periclase (MgO), platinum replacing magnesium (Pt_Mg), total magnetic moment 2 μB for q = 0 and 1 μB for q = -1
functional: r²SCAN
remark: from an extrapolated curve; such barriers missed their lab check, and real ones can be far lower
ΔEb for electron capture, q = 0 (classical, from potential energy curves along the configuration coordinate): 0.00 eV

indium gallium oxide (amorphous, 3 In per 1 Ga), O atom (bonded to 4 In; 2.70 Å from the defect) at an O vacancy holding one H (charge -1; as H on metal; the missing O was bonded to 4 In; nearest metals In at 1.7 Å, In at 2.3 Å, In at 2.4 Å, In at 2.7 Å and In at 3.2 Å)
functional: r²SCAN
remark: such values missed their lab check; a learned potential made the glass; it may ionize in a larger cell; metals trap two of the electrons, and in HSE06 such forms are almost never as stable as charge +1
nuclear quadrupole coupling constant C_Q of ¹⁷O: 2.96 MHz
quadrupolar asymmetry parameter ηQ: 0.55

indium zinc oxide (amorphous, 1 In per 3 Zn), In atom (with a share of the trapped electrons; neighbours O at 2.08, 2.09 and 2.17 Å; nearest metal In at 3.04 Å; 1.5 Å from the defect) at an O vacancy (charge 0; the missing O was bonded to 2 In and 2 Zn; nearest metals In at 1.5 Å, In at 2.0 Å, Zn at 2.5 Å, Zn at 2.9 Å and Zn at 3.0 Å)
functional: r²SCAN
remark: not checked against measurements; a learned potential made the glass; includes a lasting rearrangement of the glass; with the core hole its sign may differ
initial-state ΔBE(In 1s) vs. the In mean in the defect-free film: 0.01 eV
initial-state In 1s core-level shift (CLS) from the same atom's binding energy in the pristine structure: 0.36 eV

ZnO [P6_3mc, hexagonal], Sn replacing Zn at a mixed edge–screw threading dislocation with an a+c Burgers vector, b = 1/3⟨11-23⟩, line direction [0001], slip plane (1-100), lowest-energy core found, one defect every 10.4 Å along the line
functional: r²SCAN
Sn nearest-neighbour distance at the dislocation core (q = +2): 2.00 Å
Löwdin charge on Sn at the dislocation core in charge state +2: 1.56 e
distance from the dislocation core center to the most stable site, q = +2: 1.0 Å
excess Voronoi cell volume in the defect-free core at its preferred segregation site (charge state +2): -8.4 %

ZB InP, palladium replacing indium (Pd_In), total magnetic moment 2 μB for q = +1 and 3 μB for q = 0
functional: r²SCAN + one-dimensional multiphonon theory with HSE06 coupling
remark: the same atoms are lower as another defect; the spin is unsure; from an extrapolated curve; such values missed their lab check badly, and real capture can be far faster
direct multiphonon hole capture cross-section at 300 K, charge state 0: 4.9e-14 cm²

diamond cubic Si [Fd-3m, cubic], carbon-carbon pair (C_Si–C_Si), total magnetic moment 0 μB for q = 0 and 1 μB for q = -1
functional: r²SCAN + one-dimensional multiphonon theory with HSE06 coupling
remark: the spin is unsure; may be a broken-symmetry spin state; the pair isn't bound at some charges; from an extrapolated curve; other routes probably dominate; such values missed their lab check badly, and real capture can be far faster
direct multiphonon hole capture cross-section at 300 K, charge state -1: 1.4e-16 cm²

AlN [P63mc], Se on N's site at the threading mixed (a+c) dislocation, Burgers vector 1/3⟨11-23⟩, line along [0001], glide plane (1-100), lowest core structure found, one defect per 10.0 Å of line
functional: HSE06 on r²SCAN geometries
remark: the same calculation in r2SCAN missed its lab check in Si; the core shifts or is rebuilt, so it depends on the defects' spacing; may not be converged with the cell's size
binding energy to the dislocation (positive = attractive) for a mid-gap Fermi level, charge state 0 at the core and +1 in the bulk: 3.29 eV
binding energy to the dislocation in charge state +1 (positive = attractive): 3.10 eV
binding energy to the dislocation in charge state 0 (positive = attractive): 5.72 eV

hydroxylated monoclinic HfO2(-111), with 2.3 terminal OH and 2.3 bridging OH per nm², N atom (in C16H40N4Ta; bonded to 2 C and Ta; one of 2 alike) of reacted Ta(NtBu)(NEt2)3 (turned into C16H40N4Ta (with H from the slab, on O)), coverage 0.57 per nm²
functional: HSE06 ΔSCF on r²SCAN+rVV10 geometries
remark: its lab check passed, but had no case like this; other products may be lower
N 1s BE (vs. E_vac of the adsorbate-free surface, one-point calibration to experiment): 402.62 eV

In diffusion along the (11-21)[1-100] symmetric tilt grain boundary in hcp Ru
functional: r²SCAN
remark: this method missed its lab check
E_seg relative to the most stable bulk Ru site (negative = bound): -0.54 eV

acetylacetonate ligand loss from Al(C2H5)(acac)* on Al-terminated Ni2Al3(10-11), leaving Al(C2H5)* and acac* on the surface, acac: acetylacetonate
functional: rev-vdW-DF2
Al-O separation at the saddle point for the dissociating bond: 3.27 Å
modulus of the imaginary harmonic frequency of the transition structure on a rigid slab: 54 cm⁻¹
ZPE correction to the forward barrier: -0.04 eV

wurtzite-phase Zn0.67Mg0.33O in which sulfur occupies 4.17% of the anion positions, σ = 0, Zn32Mg16O46S2 SQS (one configuration), homogeneous P reversal, wurtzite → h-BN-like → inverted wurtzite
functional: r²SCAN+rVV10
remark: this method missed its lab check; real films switch at far lower fields
intrinsic coercive field from max. dE/dP along the path, forward switching: 12.2 MV/cm
intrinsic coercive field for backward switching, from the steepest slope of the energy path: 11.4 MV/cm

gaseous MoCl3(NCMe)⁻, triplet, rearranged, anion of: (acetonitrile)trichloromolybdenum
functional: B2GP-PLYP-D3(BJ)//ωB97X-D3(BJ)
remark: the singlet is spin-contaminated, so the true gap may differ much
E(singlet) − E(triplet): 0.23 eV

beta-Ga2O3 [C2/m], Ca on Ga's site next to Ge on Ga's site, charge +1, spin 1/2, on the Ga site with 4 O at a mean 1.84 Å and the Ga site with 6 O at a mean 2.00 Å, about C1 symmetry, nucleus: Ge with 4 O at 1.73 to 1.77 Å, part of the defect, 4.85 Å from the atom with the most spin
functional: HSE
remark: the isotropic part lacks core polarization
smallest-magnitude principal value of the ⁷³Ge hyperfine tensor: 0.05 MHz
intermediate-magnitude principal value of the ⁷³Ge hyperfine tensor: 0.12 MHz
germanium-73 hyperfine interaction along the principal axis of strongest coupling: 0.13 MHz

amorphous form of In2O3, In atom (with a share of the trapped electrons; neighbours O at 2.15, 2.20, 2.20, 2.27 and 2.37 Å; nearest metal In at 2.82 Å; 2.1 Å from the defect) at an O vacancy with one H 2.6 Å away (charge -1; as H on metal; the missing O was bonded to 4 In; the metals nearest to the vacant site are In at 1.8 Å, In at 2.1 Å, In at 2.3 Å, In at 3.0 Å and In at 3.9 Å)
functional: HSE06 on r²SCAN geometries
remark: such values missed their lab check, which had only other elements; a learned potential made the glass; it may ionize in a larger cell; metals trap two of the electrons, and in HSE06 such forms are almost never as stable as charge +1; the sign means little, as η is near 1
¹¹⁵In NQCC (C_Q): -86 MHz
quadrupolar asymmetry parameter ηQ: 0.99

alpha-cristobalite SiO2 (101) surface carrying 4.9 × 10¹⁴ single silanols/cm², band of the Hf-O stretch of OH bonded to Hf (mixed with the motion of the slab's own bonds; the highest in wavenumber of 3 such; one mode per cell) at the reacting site before the step Hf-O-H* + ZnEt2 → Hf-O-ZnEt* + C2H6 (earlier: HfCl4 binds at O-H and loses Cl as HCl, then H2O replaces the grafted group's Cl with OH, releasing HCl (three times)), simulation cell of 1.6 nm²
functional: r²SCAN+rVV10
remark: not checked against measurements; less sure, as it couples to atoms that were held
IR intensity per cell from the dynamic dipole normal to the surface: 110 km/mol

the reaction SiH4* + Cl* → SiH3* + HCl* on Ni-terminated δ-Ni2Si(100) (axes b < a < c) precovered with 5.7 Cl per nm², 1.05 nm² cell
functional: harmonic transition-state theory on RPBE//rev-vdW-DF2
remark: the barrier may be too high, as the path starts above the reactants' lowest state
log10 of the forward rate constant in s⁻¹ at 200 °C, per site at unit coverages: -2.4
log10 of the forward rate constant in s⁻¹ at 300 °C, per site at unit coverages: 0.4
log10 of the forward rate constant in s⁻¹ at 400 °C, per site at unit coverages: 2.4

reaction Si3H8* → SiH3SiHSiH3* + H* on Si-terminated PtSi(011) (axes b < a < c) precovered with 3.8 CH2CHCH2 per nm², A = 1.58 nm²
functional: optB88-vdW//rev-vdW-DF2
remark: the same calculation in rev-vdW-DF2 missed its lab check on clean surfaces' barriers
activation energy from the adsorbed reactant: 1.30 eV
Ea,rev (from separately adsorbed products): 2.02 eV
ETS relative to the gas-phase reactant: 0.64 eV
ΔΔE_TS (covered − clean, each vs. gas phase): 1.02 eV

reaction Rh(EtCp)(chd)* → Rh(cyclo[CH2CHCHCHCHCH])(EtCp)* + H* on Rh(111) precovered with 1.3 (EtCp) per nm², 1.57 nm² cell, chd: 1,3-cyclohexadiene
functional: r²SCAN+rVV10//rev-vdW-DF2
remark: the same calculation in rev-vdW-DF2 missed its lab check on clean surfaces' barriers; the slab's lower magnetic state isn't used
activation energy from the adsorbed reactant: 0.77 eV
ΔΔE_TS (covered − clean, each vs. gas phase): 0.32 eV

indium zinc oxide (amorphous, 5 In per 1 Zn), In atom (bonded to 6 O at 2.11 to 2.54 Å), quenched sample no. 5, free of defects
functional: LAK on r²SCAN geometries
remark: such values missed their lab check, which had only other elements; a learned potential made the glass
¹¹⁵In NQCC (C_Q): -251 MHz

reaction Co(tmeda)Cl2* → CoCl2* + tmeda* on Si-terminated CoSi2(111) precovered with 6.1 I per nm², 1.49 nm² cell, tmeda: tetramethylethylenediamine
functional: r²SCAN+rVV10//rev-vdW-DF2
remark: the same calculation in rev-vdW-DF2 missed its lab check on clean surfaces' barriers; an adsorbed state may be short-lived; the layer rearranges into a higher form than its reference, and a lower one may exist; the search may have missed a lower arrangement of the layer; getting through the layer probably has a higher barrier; the top lies below the separated reactants or products
activation energy from the adsorbed reactant: -0.03 eV

aqueous conversion of [Cd(C4H4O6)(OH)(H2O)2]⁻ (distorted octahedral, singlet, ligand bound by 2 alcohol OH and 1 carboxyl O, protonated at coordinated alcohol O ×2) to [Cd(C4H3O6)(H2O)4]⁻ (trigonal prismatic, singlet, ligand bound by 1 alcohol O and 1 carboxyl O, protonated at alcohol O), balanced by liquid water; ligand, in any protonation state: L-tartrate
functional: LC-ωPBE-D3(BJ)/SMD//B3LYP-D4 with no outer waters
remark: not checked against measurements
standard Gibbs free energy change at 25 °C: 12.8 kJ mol⁻¹

α-AlF3(01-12), five-coordinated site, ligand transfer F* + SOCl2 → Cl* + SOFCl, which hands Cl to a top Al atom (originally bonded to 5 F), cell area 1.92 nm²
functional: r²SCAN+rVV10
remark: the ligand ends on another atom
Cl-Al distance in the product between the atoms that were meant to bond: 3.80 Å

polar orthorhombic (Pca21) HfO2 with Ca on 6.25% of the cation sites and W on 6.25% of the cation sites, zero stress, single Hf28Ca2W2O64 SQS, single domain, axis 1 ∥ long axis, axis 3 ∥ P (fluorite reference)
functional: r²SCAN+rVV10
remark: not checked against measurements
elastic stiffness C11: 366 GPa
elastic stiffness C22: 390 GPa
elastic stiffness C33: 380 GPa
elastic stiffness C23: 127 GPa
elastic stiffness C13: 108 GPa
elastic stiffness C12: 140 GPa

product complex of the vapor-phase ligand redistribution RhF6 + TiCl4 → RhClF5 + TiCl3F, S = 3/2
functional: r²SCAN-D4//ωB97X-D3(BJ)
remark: not checked against measurements
enthalpy relative to the separated reactants at 298 K: -146.9 kJ mol⁻¹